Computed values

a 2-atom W cluster on Ru(0001), with a full layer of H in fcc hollows (lowest-energy motif found, surface reactions not excluded) was studied in DFT-PBEsol (remark: the same calculation in r2SCAN+rVV10 missed its lab check; it reacts with the surface, and a lower structure may well be missing), where its binding energy per atom against isolated adatoms (positive if bound) equals 0.95 eV, its energy per atom relative to the bulk metal equals 2.33 eV and its binding energy per atom against free atoms (positive if bound) equals 6.81 eV. Within a collision-limit estimate on CCSD(T)//PBE0-D3(BJ), the gas-phase reaction YCp2Br → YCp2 + Br (remark: not checked against measurements; the program warned about an electronic state) is found to have a log10 of an upper bound on the high-pressure rate constant in s⁻¹ (200 °C) of -35.0, a log10 of an upper bound on the high-pressure rate constant in s⁻¹ (300 °C) of -25.7 and a log10 of an upper bound on the high-pressure rate constant in s⁻¹ (400 °C) of -19.3. the reaction Co(tmeda)Cl* → CoCl* + tmeda* on Si-terminated CoSi2(111) (tmeda: tetramethylethylenediamine) was studied in RPBE//rev-vdW-DF2 (remark: this method puts whole depositions too far uphill), where its reaction energy (each species adsorbed separately) equals -0.23 eV. Within r2SCAN + a Boltzmann size-effect model, CaRh<sub>2</sub>Ge<sub>2</sub> (I4/mmm, tetragonal) ((100)-oriented single crystal, current in the (100) plane at 90° to [010], completely diffuse boundary scattering at the surfaces) (remark: not checked against measurements; its bulk resistivity comes from a calculation that missed its lab check) is found to have a thin-film resistivity at 295 K (5 nm thick) of 18.1 μΩ cm, a thin-film resistivity at 295 K (10 nm thick) of 13.9 μΩ cm and a thin-film resistivity at 295 K (20 nm thick) of 11.4 μΩ cm. the gas-phase EI fragmentation pathway GeCl<sub>3</sub>(O<sub>2</sub>CH) + e⁻ → GeCl<sub>2</sub>(O<sub>2</sub>CH) + Cl⁺ + 2e⁻ was studied in r2SCAN-D4//ωB97X-D3(BJ) (remark: not checked against measurements), where its thermochemical threshold energy at 0 K equals 16.70 eV. Within DFT (r2SCAN), diffusion of the Al vacancy along the coincidence interface of Al-terminated θ-CuAl2(001) with Ti(0001) (near-coincidence match 3:15, rotated through 15°, Ti layer strained in plane by 0.1% and -3.6%) (remark: this method missed its lab check; an idealized interface; metastable, as the host can rebuild around the defect; the host has moments that may be an artifact; not relaxed in its magnetic state; the interface was relaxed in a higher electronic state) is found to have a segregation energy from the same defect in bulk CuAl2 (negative if bound) of -0.57 eV. Within DFT (r2SCAN), wurtzite Al0.75Sc0.25N with Zn on 4.17% of the cation sites and Zr on 4.17% of the cation sites (stress-free, one quasi-random Al32Sc12Zr2Zn2N48 cell) is found to have a longitudinal sound speed along c at open circuit of 8.81 km/s. Within CCSD(T)//ωB97X-D3(BJ), the Cl⁻ + In(OH)<sub>2</sub>⁺ ion-pair channel of gas-phase InCl(OH)<sub>2</sub> under electron impact (remark: not checked against measurements) is found to have a thermochemical threshold energy at 0 K of 7.97 eV.